Simulation summary

When single Cd atom on freestanding InSe monolayer with one Se vacancy in the top Se layer is calculated with HSE06+rVV10 on r²SCAN+rVV10 geometries (remark: the same calculation in r2SCAN+rVV10 missed its lab check; a lower state that displaces an atom of the sheet isn't counted), the E_b at the lowest-energy site, relative to the free atom (positive = bound) is 0.35 eV and the lowest-energy-site energy with respect to an adatom on the pristine monolayer is -0.14 eV.
When substitutional Al on the Si site neighboring substitutional Mg on the Si site (Al_Si–Mg_Si) in 4H-SiC (4H polytype, charge -1, spin 1, on the hexagonal site of Si and the quasi-cubic site of Si, about Cs symmetry, nucleus: Mg with 4 C at 2.06 to 2.15 Å, part of the defect, 2.13 Å from the atom with the most spin) is calculated with PBEsol on HSE06 geometries, the C_Q(²⁵Mg) is -10.1 MHz and the integrated spin magnetization in the atom's Voronoi volume is 0.096 electrons.
We ran PBEsol on HSE06 geometries on substitutional Pt neighboring substitutional S (Pt_Si–S_Si) in diamond cubic Si (charge -1, spin 1/2, about Cs symmetry, nucleus: Pt with 4 Si at 2.35 to 2.79 Å and 1 S at 2.40 Å, part of the defect and with the most spin) (remark: transition-metal guests' couplings missed their lab check; this charge is never the stable one; much of the isotropic part may be the PAW potential's error; the orbital term is left out, and may be large) and found that its average of the three principal values of the ¹⁹⁵Pt hyperfine tensor is -61.7 MHz.
We ran r²SCAN-D4//ωB97X-D3(BJ) on the reactant complex (RC) of the protolysis Ta(CH3O)Br4(g) + CH3OH(g) → Ta(CH3O)2Br3(g) + HBr(g) (singlet) (remark: not checked against measurements) and found that its H − H(separated reactants) at 298 K is -86.7 kJ/mol.
We ran PBEsol on HSE06 geometries on Ga on In's site next to Zn on In's site in bixbyite In2O3 (Ia-3) (charge 0, spin 1/2, on the In site with 6 O at a mean 2.18 Å and the In site with 6 O at a mean 2.19 Å, about C1 symmetry, nucleus: O with 1 Ga at 2.12 Å and 2 In at 2.21 to 2.31 Å, with the most spin) (remark: a lower, rearranged state exists) and found that its isotropic ¹⁷O HFCC is -24.4 MHz, its anisotropic ¹⁷O hyperfine coupling constant b (A∥ = a + 2b) is -85.8 MHz, its ¹⁷O quadrupolar coupling constant C_Q is -7.47 MHz and its integrated spin magnetization in the atom's Voronoi volume is 0.586 electrons.
We ran optB88-vdW//rev-vdW-DF2 on the Ru(0001) surface step HCOOH(a) → CHOH(a) + O(a) (1.9 MeCp/nm² preadsorbed) (1.59 nm² cell) (remark: the same calculation in rev-vdW-DF2 missed its lab check on clean surfaces' barriers; the clean surface's cell may differ in width) and found that its change in transition-state energy from the clean surface, with both energies relative to the gas is 0.12 eV.
When diffusion of the O self-interstitial along the (110) twin boundary in monoclinic ZrO2 (charge 0) is calculated with PBEsol (remark: the same calculation in r2SCAN missed its lab check), the defect segregation energy with respect to bulk ZrO2 (negative = bound) is -0.28 eV.
When MeOH adsorbed on hydroxylated tetragonal SrTiO3(001), SrO-ended, with 3.3 OH that bridge two Sr and 3.3 lattice OH per nm² (coverage 0.83 per nm², intact) is calculated with r²SCAN+rVV10 (remark: the real surface's reconstruction is left out; the surface is metastable, as it has a lower form), the shortest bond from adsorbate O to surface Sr is 2.64 Å, the closest H···O hydrogen-bonding contact from adsorbate O-H to the acceptor O is 1.67 Å, the largest-magnitude change in O-H bond length on adsorption (signed) is 0.046 Å, the largest-magnitude change in C-H bond length on adsorption (signed) is 0.005 Å and the largest-magnitude change in C-O bond length on adsorption (signed) is 0.000 Å.
When missing O atom with F added, near the boundary of amorphous Al2O3 on amorphous InGaZnO4 (0.7 Å into the amorphous InGaZnO4 from interface 2) is calculated with r²SCAN (remark: one site in one model; a lower structure may be missing; not checked against measurements), the binding energy (positive if bound) relative to interstitial F 6.3 Å into the amorphous InGaZnO4, Fermi level at the VBM of amorphous InGaZnO4 is 2.27 eV.
We ran r²SCAN+rVV10 on Ba-substituted m-phase Hf0.5Zr0.5O2 (P21/c) with a Ba cation fraction of 6.25% and a compensating O-vacancy fraction of 3.12% (clamped to the polar phase's (001) plane at 0% biaxial strain, in its own lowest orientation, one quasi-random Hf15Zr15Ba2O62 cell) and found that its effective coordination number of Ba is 5.9, its average bond distance of Ba to its bonded neighbors is 2.576 Å, its effective coordination number of Hf is 6.6, its average bond distance of Hf to its bonded neighbors is 2.122 Å, its effective coordination number of Zr is 6.5 and its average bond distance of Zr to its bonded neighbors is 2.135 Å.
When the polar orthorhombic Pca21 phase of ZrO2 with sulfur on 1.56% of the anion sites (stress-free, Zr32O63S cell, uniform polarization reversal with oxygen crossing the cation planes, through Pbcm) is calculated with PBEsol (remark: not checked against measurements), the barrier height for polarization switching is 117.9 meV per formula unit, the energy of the switched state relative to the initial state, with the dopant sites unchanged is 0.1 meV per formula unit and the ½ΔP on switching, c-axis component is 63.0 μC cm⁻².
When the reaction Sn-O-H* + Sn(NMe2)4 → Sn-O-Sn(NMe2)3* + HNMe2 (next cycle's ligand exchange; following O-H* + SnCl4 → O-SnCl3* + HCl and then O-SnCl3* + H2O → O-SnCl2(OH)* + HCl and then O-SnCl2(OH)* + H2O → O-SnCl(OH)2* + HCl and then O-SnCl(OH)2* + H2O → O-Sn(OH)3* + HCl; the grafted Sn is bonded to one O and one OH of the surface) on α-cristobalite SiO2(101) with a single-silanol density of 4.9 nm⁻² (1.63 nm² cell) is calculated with rev-vdW-DF2//r²SCAN+rVV10 (remark: not checked against measurements; the starting surface has a lower form), the reactant adsorption energy (negative if bound) is -1.87 eV, the final-state energy with the by-product desorbed, referenced to the isolated reactants is -1.21 eV, the reaction energy at the best site found, after byproduct desorption and relative to the separated reactants is -1.53 eV, the energy of reaction with all products still adsorbed, relative to the isolated reactants is -2.50 eV and the ΔE_des (gaseous product) is 1.30 eV.
When the removal of one surface atom as AlCl3(g) on originally bare (0001) face of alpha-Al2O3 with 2.9 oxygen atoms removed per square nanometer and 2 Cl put in place of each (1.37 nm² cell) is calculated with rev-vdW-DF2//r²SCAN+rVV10 (remark: not checked against measurements; a rebuilt layer, which a real surface needn't reach; an upper bound), the ΔE_removal at the most favorable site found, with any ligands drawn from the surface is 5.22 eV.
We ran HSE06 on r²SCAN geometries on GaN (space group P63mc) doped with 1.2×10²¹ cm⁻³ Pb (2.78% of the Ga sublattice) (periodic array of neutral dopants, at the undoped r2SCAN lattice, no spin-orbit coupling) (remark: not checked against measurements) and found that its host-core-aligned shift of the valence band maximum (VBM) with doping is 0.010 eV, its retained spectral weight at the valence band maximum (VBM) is 91 %, its Pb character at the top of the valence band is 1.1 % and its energy of the minority-spin valence band edge relative to the majority-spin edge is 0.065 eV.
We ran LAK on r²SCAN geometries on a Zn atom (bonded to 4 O; 3.07 Å from the defect) at interstitial H (charge +1; as a hydroxyl; nearest metals Zn at 2.3 Å, Zn at 2.4 Å, Ga at 2.5 Å, Zn at 2.6 Å and Ga at 2.7 Å) in amorphous In-Ga-Zn oxide (In:Ga:Zn = 1:3:6) (remark: such values missed their lab check; a learned potential made the glass) and found that its ⁶⁷Zn quadrupolar coupling constant C_Q is -15.9 MHz.
When the ligand transfer F* + SiHCl(CH3)2 → Cl* + SiHF(CH3)2, which hands Cl to a top Sc atom (originally bonded to 5 F) on 5-fold site on the ScF3(100) surface (1.62 nm² cell) is calculated with r²SCAN+rVV10 (remark: this method missed its lab check on barriers; a lower path may exist), the barrier height measured from the adsorbed state is 0.65 eV, the transition-state energy relative to the separated reactants is -0.38 eV and the energy barrier of the back reaction from the adsorbed products is 0.70 eV.
When outward B diffusion at stepped Ir(211) (1.4 B atoms/nm², from its most stable site up to 2.15 Å deep to that on the surface) is calculated with rev-vdW-DF2 (remark: not checked against measurements; the saddle leads to a state with a displaced host atom), the zero-point-exclusive overall barrier height is 0.63 eV, the ZPE correction to the activation energy is -0.03 eV and the pre-exponential factor at 300 °C is 8.1e+12 s⁻¹.
We ran r²SCAN on an O atom (bonded to 2 In and 2 Zn; to 2 In and 1 Zn without the defect; 2.73 Å from the defect) at interstitial H (charge -1; as a hydroxyl; nearest metals Zn at 2.6 Å, Zn at 2.6 Å, In at 2.6 Å, In at 2.8 Å and In at 2.8 Å) in a-InGaZnO (In:Ga:Zn = 2:1:3) (remark: such values missed their lab check; a learned potential made the glass; it may ionize in a larger cell; metals trap two of the electrons, and in HSE06 such forms are almost never as stable as charge +1; includes a lasting rearrangement of the glass) and found that its electric quadrupole coupling constant C_Q of the O-17 nucleus is -2.80 MHz and its quadrupolar asymmetry is 0.37.
When the reaction Rh(Me-amd)(CO)2* → Rh(CO)2* + Me-amd* on Rh(111) precovered with 7.6 CO per nm² (1.57 nm² cell, Me-amd: N,N'-dimethylacetamidinate) is calculated with optB88-vdW//rev-vdW-DF2 (remark: the same calculation in rev-vdW-DF2 missed its lab check on clean surfaces' barriers), the activation energy from the adsorbed reactant is 0.31 eV.
We ran HSE06 on the Cl-decorated V_N near the interface between SiO2 and GaN(1-100) (0.5 Å into the GaN from interface 1) (remark: one site in one model; shallow levels aren't counted; includes a wider rearrangement of the stack; its depth differs with its charge) and found that its stable charge state at the VBM of GaN is 2 e and its stable charge state at the CBM of GaN is 0.00 e.
When an F atom (bonded to Al of the surface) of reacted CF2 (split into C (on Al and N) and 2 × F (on Al)) on F-covered AlN(0001) (3 F per 4 topmost Al) (coverage 1.00 per nm²) is calculated with PBEsol ΔSCF on r²SCAN+rVV10 geometries (remark: not checked against measurements; the slab has an unscreened polarization field; other products may be lower), the F 1s binding energy shift relative to F bonded to C in gas-phase CF2 is -4.92 eV.
When an O vacancy near the interface of amorphous Al2O3 on monolayer MoS2 (5.2 Å into the amorphous Al2O3 from interface 1, at a site bonded to 3 Al, Fermi level at the VBM of monolayer MoS2, against O2 molecules) is calculated with HISS (remark: one site in one model; not converged with the cell's size; a lower structure may be missing; not checked against measurements), the defect formation energy in charge state +2 is -0.47 eV.
We ran optB88-vdW//rev-vdW-DF2 on the reaction Al(dmap)I* → AlI* + dmap* on Al-terminated NiAl(100) (dmap: 1-dimethylamino-2-propoxide) (remark: this method puts whole depositions too far uphill) and found that its energy of reaction with all species adsorbed separately is -0.20 eV.
We ran RPBE//rev-vdW-DF2 on Ni(CH2CHCH2)2* → Ni(CH2CHCH2)(CH2CCH2)* + H* over Si-terminated NiSi2(111) in the presence of 2.6 N(CH3)2 per nm² (1.15 nm² cell) (remark: the barrier may be too low, as DFT didn't follow the whole path) and found that its transition-state energy referenced to the vapour-phase reactant is 1.63 eV and its change in transition-state energy from the clean surface, with both energies relative to the gas is 1.74 eV.
When the intermediate in the aqueous cleavage of the Si-C bond of SiF3-CH2Si(OH)3 (a cluster model of SiC or SiCO) by HF (3 further explicit waters, etchant at 1 mol/L, associative path; at this point: adduct) is calculated with ωB97M-V/SMD//B3LYP-D4, the Wiberg bond index of the Si–C bond to the leaving group is 0.74, the q_IAO(central Si) is 1.96 e and the leaving C atom charge (IAO) is -1.20 e.
We ran r²SCAN with semicore states on an O atom (bonded to 3 In and 1 Zn at 1.94 to 2.43 Å) in a-InGaZnO (In:Ga:Zn = 4:1:1) (defect-free, quenched sample 6) (remark: such values missed their lab check; a learned potential made the glass) and found that its electric quadrupole coupling constant C_Q of the O-17 nucleus is 5.17 MHz.
We ran PBEsol on rescaled r²SCAN geometries on the C-H interstitial pair in Co (Fm-3m, #225) (108-site supercell, 4.98 Å apart, sharing no host neighbours, C beside 6 Co, H beside 6 Co) (remark: not checked against measurements) and found that its binding energy (positive for attraction) is 0.001 eV.
We ran HSE06 ΔSCF on r²SCAN+rVV10 geometries on a surface Hf atom (bonded to 4 O, and to 2 Cl of the adsorbate; 0.8 Å below the adsorbate-free surface's top heavy atom) beside reacted TaCl5 (split into Cl4Ta (on Hf and O) and Cl (on Hf)) on HfO2(001) (monoclinic, clean surface) (coverage 0.95 per nm²) (remark: its lab check passed, but had no case like this; the surface is metastable, as it has a lower form; other products may be lower; less sure for a transition metal in a compound) and found that its ΔE_B(Hf 4f7/2) relative to the substrate line is 0.26 eV.
We ran unimolecular rate theory on CCSD(T)//PBE0-D3(BJ) on gaseous ScBr3 (10 Pa in 100 Pa of N2) (remark: the same calculation in ωB97M-V missed its lab check on main-group rates; the vapour is mostly oligomers, which may decompose faster; faster routes may be missing; the program warned about an electronic state) and found that its log k upper limit (base 10, k in s⁻¹), total one-step unimolecular decomposition via the monomer, 100 °C is -57.1 and its log k upper limit (base 10, k in s⁻¹), total one-step unimolecular decomposition via the monomer, 200 °C is -40.9.
We ran r²SCAN on r²SCAN+rVV10 geometries on a W atom (in F5W; bonded to 5 F, and to 2 O of the surface) of reacted WF6 (split into F5W (on Ga and O) and F (on Ga)) on beta-Ga2O3 (010) (clean surface) (coverage 0.73 per nm²) (remark: the surface is metastable, as it has a lower form; other products may be lower; less sure, as electrons probably drifted into a level that the hole pulls down) and found that its Bader charge of W with the core hole (hole charge included) is 3.06 e and its core-hole-induced increase in the adsorbate's Bader electron count (overestimates CT) is 0.72.
When gaseous Si(CH2SiMe3)F3 (name: trifluoro(trimethylsilylmethyl)silane) is calculated with binary-encounter-Bethe (BEB) theory on G0W0 levels//ωB97X-D3(BJ) (remark: this method missed its lab check), the peak electron-impact TICS is 20.5 Å².
When the transition state for diffusion of H into the Ni-terminated δ-Ni2Si(100) surface (axes b < a < c, the most weakly bound atom of an adsorbed layer of 9.6 H atoms/nm² (5 per cell), with the others left on the surface, between its most stable site on the surface and that up to 2.15 Å deep) is calculated with rev-vdW-DF2, the vibrational wavenumber of H in the frozen host (lower of two modes normal to the path) is 894 cm-1 and the higher of the two H vibrational frequencies perpendicular to the path (host atoms fixed) is 1830 cm-1.